Simulation summary

Compound, Case, Theory, Remark, Result
m-zirconia, "Mn_Zr defect, charge -1, spin 2, about C1 symmetry, nucleus: Zr with 7 O at 2.06 to 2.31 Å, 3.3 Å from the atom with the most spin", DFT-HSE06, -, Voronoi spin population of the atom 0.005 electrons; integrated s spin density inside the atomic PAW sphere 0.001 electrons; integrated d spin density inside the atomic PAW sphere 0.004 electrons
β-gallium oxide, "Ca_Ga-Fe_Ga complex, charge -1, spin 5/2, on the Ga site with 6 O at a mean 2.00 Å and the Ga site with 6 O at a mean 2.00 Å, about C1 symmetry, nucleus: Fe with 6 O at 1.88 to 2.13 Å, part of the defect and with the most spin", PBEsol on HSE06 geometries, "transition-metal guests' couplings missed their lab check; the orbital term is left out, and may be large", isotropic hyperfine constant a of iron-57 -16.4 MHz; ⁵⁷Fe dipolar hyperfine parameter A_dip (A∥ = A_iso + 2A_dip) 0.13 MHz
borophosphosilicate glass with three B and two P to 14 Si (modelled as Si28B6P4O75), "reaction B-O + H2S → B-SH + H-O of one molecule with one B-O bond, at one 1.35 Å bond picked as typical, with the attacked B bonded to 3 O, and the leaving O to 1 B and 1 Si at an angle of 142° to the bond", r²SCAN+rVV10, "barely checked against measurements; the glass is a bond-switching model; probably about 0.2 eV too low, to judge by coupled cluster on molecules", relative TS energy ΔE_TS (w.r.t. the gas-phase reactant and guest-free glass) 1.83 eV; ΔE‡ relative to the molecule's lowest minimum beside the bond 1.99 eV
CH2OH/Ir(111) with 1.9 acac nm⁻² preadsorbed, "1.61 nm² cell, acac: acetylacetonate", rev-vdW-DF2, -, net charge of the adsorbed species by Bader analysis -0.08 e; adsorbate-induced work function change -0.12 eV; maximum harmonic vibrational wavenumber of the adsorbate 3057 cm-1
pre-reaction complex of the gas-phase protolysis RhClI2 + HI → RhI3 + HCl, in the singlet electronic state, ωB97X-D3(BJ), -, H–Cl distance (bond formed in the reaction) 2.86 Å; H-Cl MBO (bond formed on reaction) 0.00
amorphous Ga-Zn mixed oxide with a molar Ga-to-Zn ratio of 5:1, "H atom (neighbours Ga at 1.62 Å (which has 4 O); nearest O at 2.49 and 2.56 Å) at an O vacancy holding two H (charge 0; as two H on metals; the missing O was bonded to 3 Ga; nearest metals Ga at 1.7 Å, Ga at 1.9 Å, Ga at 2.0 Å, Ga at 3.2 Å and Zn at 3.2 Å)", LAK on r²SCAN geometries, "such values missed their lab check, which had only other elements; a learned potential made the glass; includes a lasting rearrangement of the glass", C_Q (e²qQ/h) of ²H 0.061 MHz; EFG asymmetry parameter η 0.25
V_OH defect (one H inside an O vacancy) in a-In-Al-Zn-O with In:Al:Zn = 3:1:2, "E_F = E_C, 12 sampled sites capable of trapping electrons", DD-PBE0, a learned potential made the glass; not checked against measurements, "sites stable in the +1 charge state, as a share of all sites 100 %"
"interstitial hydrogen in a stack of a-HfO2 and a-SiO2 between (001)-oriented TiN electrodes, enriched by 1.7 O atoms per nm²", "4.0 Å from the electrode's outer plane at interface 1 (with the amorphous HfO2), in the amorphous HfO2, 8.6×10¹³ per cm²", DFT-r2SCAN, one site in one model, "electron transfer to the electrode from the defect (QTAIM/Bader), number of electrons -0.44; net atomic charge of H from Bader analysis -0.52 e; d_min of the H atom (bond to Hf) 1.860 Å"
the gas-phase protolysis MoO(CH3O)Cl3 + CH3OH → MoO(CH3O)2Cl2 + HCl, -, ωB97M-V//ωB97X-D3(BJ), this method missed its lab check on transition metals' reaction enthalpies, 298 K reaction enthalpy -29.9 kJ/mol; reaction free energy ΔG at 100 °C and 1 bar -17.9 kJ/mol; reaction free energy ΔG at 200 °C and 1 bar -14.8 kJ/mol; reaction free energy ΔG at 300 °C and 1 bar -11.7 kJ/mol; reaction free energy ΔG at 400 °C and 1 bar -8.8 kJ/mol
clean (110) surface of molybdenum, "B atom (in B2H5; bonded to 3 H and B, and to 3 Mo of the surface) of the adsorbed product of the step B2H6 → H* + B2H5* (B2H6 dissociates at its B-H bond), adsorbed at a surface density of 0.89 × 10¹⁴ per cm²", RPBE ΔSCF on r²SCAN+rVV10 geometries, "its lab check passed, but had no case like this; the product may have lower forms", B 1s core-level binding energy relative to E_F (calibrated against one experimental peak) 189.84 eV
the gas-phase protolysis Rh(MeCp)(chd) + N2H4 → Rh(NH2NH)(chd) + MeCpH, "MeCpH: 1-methylcyclopentadiene, chd: 1,3-cyclohexadiene", ωB97M-V//ωB97X-D3(BJ), this method missed its lab check on transition metals' reaction enthalpies, 298 K reaction enthalpy 148.8 kJ/mol; reaction free energy ΔG at 100 °C and 1 bar 140.3 kJ/mol; reaction free energy ΔG at 200 °C and 1 bar 137.8 kJ/mol; reaction free energy ΔG at 300 °C and 1 bar 135.2 kJ/mol; reaction free energy ΔG at 400 °C and 1 bar 132.6 kJ/mol
single H2O inserted into amorphous In-Ga-Zn oxide (2:1:2 cation ratio) as an intact molecule or an OH pair, mean over sites beside voids, DD-PBE0, "a learned potential made the glass; not checked against measurements, and a related check on crystals missed", energy difference ΔE (two hydroxyls minus intact molecule) -0.28 eV
OH-terminated amorphous HfO2 (6.7 OH nm⁻²), "C atom (in C6H17HfN2O; bonded to 3 H and C; one of 2 alike) of the adsorbed product of the step O-Hf(NEtMe)3* + H2O → O-Hf(NEtMe)2(OH)* + HNEtMe (earlier: Hf(NEtMe)4 binds at O-H and loses NEtMe as HNEtMe), adsorbed at a surface density of 0.84 × 10¹⁴ per cm²", r²SCAN+rVV10, "one small patch, and a learned potential made the glass; the product may have lower forms", C-H bond distance 1.09 Å; length of the C–C bond 1.53 Å; vertical position with respect to the top non-H surface atom prior to adsorption 2.8 Å
reactant complex of the gas-phase protolysis TaH2Cp2I + HI → TaHCp2I2 + H2, in the singlet electronic state, PBE0-D3(BJ)//ωB97X-D3(BJ), not checked against measurements, ΔH(298 K) relative to separated reactants -35.5 kJ/mol
(0001) surface of β-Si3N4 with OH and NH coverages of 6.0 and 6.0 nm⁻², "C atom (in C16H40N4Ta, which has no bond to the surface; bonded to 2 H, N and C; one of 6 alike) of reacted Ta(NtBu)(NEt2)3 (turned into C16H40N4Ta (with H from the slab, with no bond to the surface)), adsorbed at a surface density of 0.67 × 10¹⁴ per cm²", r²SCAN ΔSCF on r²SCAN+rVV10 geometries, "not checked against measurements; the surface is metastable, as it has a lower form; other products may be lower", "core-level C 1s binding-energy shift (relative to C bonded to 2 H, N and C in gaseous Ta(NtBu)(NEt2)3, a mean over 6 such atoms) 0.81 eV; initial-state part of the C 1s shift (relative to C bonded to 2 H, N and C in gaseous Ta(NtBu)(NEt2)3, a mean over 6 such atoms) 1.41 eV; final-state (screening) part of the C 1s shift (relative to C bonded to 2 H, N and C in gaseous Ta(NtBu)(NEt2)3, a mean over 6 such atoms) -0.60 eV"
amorphous sp²-bonded BN, "reaction B-N + H2S → B-SH + H-N of one molecule with one B-N bond, mean over 3 typical bonds", r²SCAN+rVV10, "barely checked against measurements; the glass is a bond-switching model; probably about 0.2 eV too low, to judge by coupled cluster on molecules; at some sites the attacked bond doesn't fully break; at some sites a higher saddle may lie on the way", relative TS energy ΔE_TS (w.r.t. the gas-phase reactant and guest-free glass) 2.00 eV; ΔE‡ relative to the molecule's lowest minimum beside the bond 2.22 eV